Calculated properties

[r2SCAN meta-GGA] tetragonal Cl4Lu2O in P4_2/n, no. 86: K0 = 40 GPa
[r2SCAN meta-GGA] Ca2Sb in I4/mmm: K0 = 38 GPa
[r2SCAN meta-GGA] TmAgSe2 in P-421m: K0 = 62 GPa
[r²SCAN+U] monoclinic Cs3Mo2O8 in C2/m, no. 12: K0 = 24 GPa
[r²SCAN+rVV10] cubic Mg30Se32Sn in Pm-3m, no. 221: K0 = 65 GPa
[r²SCAN+rVV10] cubic CdIn3SbTe4 in Pa-3, no. 205: K0 = 26 GPa
[r2SCAN meta-GGA] orthorhombic HfO6Sn2 in Pmmm, no. 47: K0 = 213 GPa
[r²SCAN+rVV10] triclinic CaLu2S5SeZr in P1, no. 1: K0 = 47 GPa
[r2SCAN meta-GGA] tetragonal Ag6O8SSi in I4_1/amd, no. 141: K0 = 86 GPa
[r2SCAN meta-GGA] tetragonal NiO6Ti2 in P4_2/mnm, no. 136: K0 = 231 GPa
[r2SCAN meta-GGA] Y4Zr5W2C8 in C2/m: K0 = 150 GPa
[r2SCAN meta-GGA] cubic Ca3LaO4 in Pm-3m, no. 221: K0 = 120 GPa
[r2SCAN meta-GGA] tetragonal Mg2N3O2Ti3 in I4/mmm, no. 139: K0 = 230 GPa
[r²SCAN+rVV10] Ni2Pt4AgAu3 in C2/m: K0 = 205 GPa
[r²SCAN+rVV10] orthorhombic GeOsS in P2_12_12_1, no. 19: K0 = 173 GPa
[DFT-LDA] SrNi3Rh3As4 in P-6m2: K0 = 185 GPa
[r²SCAN+rVV10] orthorhombic As3GaSnZn in Imm2, no. 44: K0 = 67 GPa
[r²SCAN+rVV10] triclinic Cl5CuNd6O13W2 in P-1, no. 2: K0 = 114 GPa
[r²SCAN+rVV10] monoclinic Ga2Se5 in C2/m, no. 12: K0 = 24 GPa
[r2SCAN meta-GGA] Zr3NiCu4 in P4/mmm: K0 = 137 GPa
[r2SCAN meta-GGA] trigonal La7NbO48RhSb8Ti7 in P3, no. 143: K0 = 104 GPa
[r2SCAN meta-GGA] CaLaGaGeTe2 in R-3m: K0 = 23 GPa
[r2SCAN meta-GGA] orthorhombic AlCaO4Y in Cmcm, no. 63: K0 = 178 GPa
[DFT-LDA] tetragonal InNi2SbZr2 in P-4m2, no. 115: K0 = 143 GPa